First-principles data

- AlBN₂ (P3m1), uniaxial strain ε = -1% along [112̄0]: PBEsol+D3(BJ) volume per atom 8.1 Å3/atom
- HfMg₂O₆Ti (Fm3̄m): r²SCAN volume per atom 12.1 Å3/atom